formula; case; method; remark; result
α-cristobalite SiO2(101) slab with single (Q3) silanols at a coverage of 4.9 nm⁻²; "N atom (in a molecule with no bond to the surface; bonded to 2 C and Si; accepting an H bond from O) of intact adsorbed SiH3(NEt2), adsorbed at a surface density of 0.61 × 10¹⁴ per cm²"; r²SCAN+rVV10; -; "N–C bond length 1.48 angstrom; N–Si bond length 1.75 angstrom; r(H···A) as hydrogen-bond acceptor from O–H 1.67 angstrom; z − z(top heavy atom of the adsorbate-free surface) 1.7 angstrom"
hydroxylated monoclinic HfO2(-111) slab carrying 2.3 bridging and 2.3 terminal OH groups per square nanometer; "band of the antisymmetric Mo-O stretch of O bonded to Hf and Mo (the higher in wavenumber of 2 such; 2 modes per cell) at the reacting site after the step O-H* + O-MoO2Cl* → (O)2MoO2* + HCl (earlier: MoO2Cl2 binds at O-H and loses Cl as HCl), 1.3 nm² per periodic cell"; r²SCAN+rVV10; "such values missed their lab check in r2SCAN+rVV10; other bonds also changed, which the equation doesn't show; the product may have lower forms"; "intensity-weighted average harmonic wavenumber 778 1/cm; harmonic wavenumber after deuteration (H → D) 753 1/cm"